Calculated properties

r2SCAN+rVV10 gives the band of the rock of CH3 bonded to N (the highest in wavenumber of 3 such; one mode per cell) at the reacting site before the step NMe2* → MeN=CH2* + H* (earlier: NMe2 is adsorbed alone) on pristine Ru(0001) (1.0 nm² surface cell) (remark: such values missed their lab check in r2SCAN+rVV10) an ω_harm of 1207 cm-1 and a harmonic band position after H → D exchange of 1057 cm-1.

rev-vdW-DF2 gives the band of the Zr-O stretch of O bonded to Hf and Zr (mixed with the symmetric Hf-O stretch of O bonded to Hf and Zr; the higher in wavenumber of 2 such; one mode per cell) at the reacting site after the step O-H* + O-HfCl3* → (O)2HfCl2* + HCl (earlier: HfCl4 binds at O-H and loses Cl as HCl) on hydroxylated monoclinic ZrO2(-111), with 4.5 bridging OH per nm² (1.3 nm² cell) (remark: such values missed their lab check in r2SCAN+rVV10; the product may have lower forms) an ω_harm of 710 cm-1.

r2SCAN+rVV10 predicts that the band of the antisymmetric Si-C stretch of CH3 bonded to Si (mixed with the rock of CH3 bonded to Si; skeletal bend at Si bonded to two C, N and O; one mode per cell) at the reacting site after the step O-H* + SiMe3(NC4H8) → O-SiMe2(NC4H8)* + CH4 on α-cristobalite SiO2(101) with 4.9 single silanols per nm² (1.6 nm² cell) (remark: such values missed their lab check in r2SCAN+rVV10; the product may have lower forms) has an ω_harm of 805 cm-1.

r2SCAN+rVV10 predicts that the band of the antisymmetric deformation of CH3 bonded to Ga and Mo (the higher in wavenumber of 2 such; one mode per cell) at the reacting site after the step GaMe3 → GaMe2* + Me* on bare Mo(110) (1.1 nm² cell) (remark: such values missed their lab check in r2SCAN+rVV10; the product may have lower forms) has an ω_harm of 1416 cm-1 and a harmonic band position after H → D exchange of 1029 cm-1.

PBEsol gives the band of the Mo-O stretch of O bonded to Hf and Mo (one mode per cell) at the reacting site after the step MoCl5 → MoCl4* + Cl* on adsorbate-free monoclinic HfO2(-111) (1.3 nm² surface cell) (remark: such values missed their lab check in r2SCAN+rVV10; the product may have lower forms) an ω_harm of 817 cm-1.

r2SCAN+rVV10 gives the band of the O-H stretch of hydrogen-bonded OH bonded to Ga and In (one mode per cell) at the reacting site after the step O-GaMe2* + H2O → O-GaMe(OH)* + CH4 (earlier: GaMe3 binds at O-H and loses Me as CH4) on amorphous InGaZnO4 with 6.9 OH/nm² (1.2 nm² surface cell) (remark: such values missed their lab check in r2SCAN+rVV10; one small patch, and a learned potential made the glass; the product may have lower forms) an ω_harm of 3474 cm-1 and a harmonic band position after H → D exchange of 2533 cm-1.

PBEsol predicts that the band of the antisymmetric C-H stretch of CH3 bonded to C (mixed with the C-H stretch of CH2 bonded to two C; 2 modes per cell) at the reacting site after the step O-H* + Si(nPr)Cl3 → O-Si(nPr)Cl2* + HCl on hydroxyl-covered (0001) face of alpha-Al2O3 with 15.3 bridged OH groups/nm² (1.4 nm² surface cell) (remark: such values missed their lab check in r2SCAN+rVV10; the product may have lower forms) has an intensity-weighted centroid of the harmonic frequencies of 2996 cm-1.

PBEsol gives the band of the antisymmetric Hf-N stretch of N bonded to two C and Hf (mixed with the rock of CH3 bonded to N; skeletal bend at N bonded to two C and Hf; 2 modes per cell) at the reacting site after the step O-H* + Hf(NMe2)4 → O-Hf(NMe2)3* + HNMe2 on AlN(10-10) surface with each top-layer Al capped by one OH and each top-layer N by one H (0.9 nm² surface cell) (remark: the product may have lower forms) an intensity-weighted centroid of the harmonic frequencies of 507 cm-1.

r2SCAN predicts that O on C's site next to O on C's site in 4H-SiC in P63mc (4H polytype, charge -1, C1 symmetry, further mode above the host's phonon bands: the only one, largest on a C with 4 Si as neighbours) has a harmonic vibrational wavenumber of 995 cm-1.

RPBE at r2SCAN's lattice predicts that a P substitutional on N complexed with the N vacancy (P_N–V_N) in alpha-gallium mononitride (charge 0, Cs symmetry, local vibrational mode: the 3rd highest of 3, in a phonon gap) (remark: its lab check passed, but had no case like this) has a harmonic vibrational wavenumber of 442 cm-1.

HSE06 at r2SCAN's lattice predicts that an Al substitutional on Zn complexed with an In substitutional on Zn (Al_Zn–In_Zn) in zinc-blende ZnSe (charge 0, Cs symmetry, local vibrational mode: the 3rd highest of 3) has a vibrational wavenumber in the harmonic approximation using a cell with 64 sites and a single k point of 271 cm-1.

PBEsol gives the band of the twist of SiH2 bonded to two Si (mixed with the wag of SiH2 bonded to two Si; rock of SiH3 bonded to Si; one mode per cell) at the reacting site after the step Si2H6(g) → Si2H5* + H* (at the two atoms of one dimer (bare Si and bare Si)) on adsorbate-free Si0.5Ge0.5(001)-2×1 (2.5 nm² surface cell) (remark: the product may have lower forms) an ω_harm of 635 cm-1.